When atomic Se_ads on the (111) face of Cu in Fm-3m (Se in a mid-terrace hcp site on unreconstructed vicinal (332), coordinated to 3 terrace Cu, close-packed B-type steps (triangular microfacet), terrace width 11.7 Å, one Se per 7.6 Å of step) is calculated with r2SCAN+rVV10 on rescaled PBEsol geometries (remark: not checked against measurements), the energy relative to its best terrace site is 0.01 eV.